With HSE, we obtain for Cr1 Mo2 Pt6 Zn3 (Cmmm, No. 65) (remark: not the ground state) a mean density of states in a window of roughly ±0.4 eV centred on E_F of 0.299 states/eV per atom, a spin polarisation in the vicinity of the Fermi level of 19.41 % and a largest atomic spin magnetic moment of 3.441 Bohr magnetons.
With r²SCAN+D3(BJ), we obtain for Mo3 Nb1 Se7 Te1 (P3m1, No. 156) (at 4.5 GPa) a mean density of states in a window of roughly ±0.4 eV centred on E_F of 0.238 states/eV per atom.
With HSE12s+SOC, we obtain for ordered TaGe0.25Si1.75 (P4mm, No. 99) a mean density of states in a window of roughly ±0.4 eV centred on E_F of 0.229 states/eV per atom.
With HSE, we obtain for Nb10 Pb1 Si1 (C2/m, No. 12) a mean density of states in a window of roughly ±0.4 eV centred on E_F of 0.600 states/eV per atom.
Calculations on Ag4 Au1 Pd3 Sc4 (Imm2, No. 44) with r²SCAN yield a mean density of states in a window of roughly ±0.4 eV centred on E_F of 0.483 states/eV per atom, a maximum phonon frequency at Γ (simulation cell) of 240.6 cm⁻¹ and an enthalpy of mixing ΔH_mix from the I4mm end members ScAuAg and ScPdAg of -1.371 meV/atom.
With BEEF-vdW, we obtain for Hf2Zr2Co4ZnCd (C2) a mean density of states in a window of roughly ±0.4 eV centred on E_F of 0.906 states/eV per atom and an enthalpy of mixing ΔH_mix from the Imm2 end members HfZrCo2Zn and HfZrCo2Cd of 1.307 meV/atom.
Calculations on TaSeS (P2/m) with GGA-PBEsol yield a mean density of states in a window of roughly ±0.4 eV centred on E_F of 0.468 states/eV per atom.
Calculations on MnIn2 (P4/mmm) with HSE yield a mean density of states in a window of roughly ±0.4 eV centred on E_F of 0.379 states/eV per atom, a spin polarisation in the vicinity of the Fermi level of -14.14 %, a maximum phonon frequency at Γ (simulation cell) of 207.6 cm⁻¹ and a largest atomic spin magnetic moment of 4.228 Bohr magnetons.
With DFT-LDA, we obtain for S7 Se1 Sn2 Ta2 (P3m1, No. 156) (+0.75% uniaxial strain along [11-20]) a mean density of states in a window of roughly ±0.4 eV centred on E_F of 0.321 states/eV per atom.
With mBEEF, we obtain for V3Ge2Sn (P3m1) (remark: doubtful) a mean density of states in a window of roughly ±0.4 eV centred on E_F of 0.759 states/eV per atom, a spin polarisation in the vicinity of the Fermi level of 27.44 % and a largest atomic spin magnetic moment of 2.698 Bohr magnetons.
Calculations on Y2Ni8SnGe (Immm) with r²SCAN yield a mean density of states in a window of roughly ±0.4 eV centred on E_F of 0.709 states/eV per atom, a maximum phonon frequency at Γ (simulation cell) of 314.7 cm⁻¹ and an enthalpy of mixing ΔH_mix from the Cmmm end members YNi4Sn and YNi4Ge of 6.932 meV/atom.
Calculations on Cd1 Cu4 O6 Sr1 (Pmm2, No. 25) (+3.6% biaxial strain in the (001) plane, other dimensions held) with GGA-PBEsol yield a mean density of states in a window of roughly ±0.4 eV centred on E_F of 0.319 states/eV per atom and a half-trace of the in-plane stress tensor (compression negative) of 9.826 GPa.
Calculations on Al3 Mn1 Os2 (Cmmm, No. 65) with GGA-PBEsol yield a mean density of states in a window of roughly ±0.4 eV centred on E_F of 0.541 states/eV per atom, a VRH shear modulus G of 105.7 GPa, a Hill-averaged Young's modulus of 269.3 GPa, a maximum phonon frequency at Γ (simulation cell) of 391.2 cm⁻¹, a largest atomic spin magnetic moment of 2.849 Bohr magnetons and a ν_VRH of 0.274.
With r²SCAN, we obtain for Ga3In2Bi3Sb2 (C2) a mean density of states in a window of roughly ±0.4 eV centred on E_F of 0.050 states/eV per atom and a maximum phonon frequency at Γ (simulation cell) of 203.5 cm⁻¹.
With rVV10, we obtain for Pt1 S1 Se2 Te1 Zr1 (Cm, No. 8) a mean density of states in a window of roughly ±0.4 eV centred on E_F of 0.224 states/eV per atom and an enthalpy of mixing ΔH_mix from the Pm end members ZrPtSSe3 and ZrPtSTe3 of 19.04 meV/atom.
With GGA-PBEsol, we obtain for YScS2 (Cm) a mean density of states in a window of roughly ±0.4 eV centred on E_F of 0.344 states/eV per atom and a maximum phonon frequency at Γ (simulation cell) of 349.3 cm⁻¹.
With optB86b-vdW, we obtain for In1 Mg1 Ni1 Rh1 (Pmmm, No. 47) a mean density of states in a window of roughly ±0.4 eV centred on E_F of 0.371 states/eV per atom.
With LAK, we obtain for HfNi2Si2 (Fmmm) a mean density of states in a window of roughly ±0.4 eV centred on E_F of 0.529 states/eV per atom.
Calculations on La6 N1 O1 Sn2 (Fm-3m, No. 225) with BEEF-vdW yield a mean density of states in a window of roughly ±0.4 eV centred on E_F of 0.926 states/eV per atom, a maximum phonon frequency at Γ (simulation cell) of 327.4 cm⁻¹ and an enthalpy of mixing ΔH_mix from the Pm-3m end members La3SnO and La3SnN of -12.85 meV/atom.
With GGA-PBEsol, we obtain for Zr8TaW (P-1) a mean density of states in a window of roughly ±0.4 eV centred on E_F of 1.384 states/eV per atom, a VRH shear modulus G of 33.83 GPa, a Hill-averaged Young's modulus of 91.58 GPa, a maximum phonon frequency at Γ (simulation cell) of 187.0 cm⁻¹, a ν_VRH of 0.353 and a polycrystalline longitudinal elastic wave velocity v_l of 4.144 km s⁻¹.
With TM, we obtain for Ag2 Au4 Ba1 Sr1 Zn4 (C2/m, No. 12) a mean density of states in a window of roughly ±0.4 eV centred on E_F of 0.385 states/eV per atom.
Calculations on Ta3Rh5 (Cmmm) with HISS yield a mean density of states in a window of roughly ±0.4 eV centred on E_F of 0.404 states/eV per atom.
Calculations on Cd2 N2 S5 Se1 (P1, No. 1) with vdW-DF-cx yield a mean density of states in a window of roughly ±0.4 eV centred on E_F of 0.174 states/eV per atom.
Calculations on CrRu3 (Pm-3m) with WC yield a mean density of states in a window of roughly ±0.4 eV centred on E_F of 1.171 states/eV per atom.